Formula & Symmetry & Theory & Result \\
\hline
orthorhombic AlPd$_{5}$ & Pmmn, no. 59 & HSE06 & theoretical band gap 0.00 eV \\
tetragonal MoNa$_{3}$O$_{4}$ & I-42m, no. 121 & r2SCAN & largest spin moment on one atom 0.665 μB \\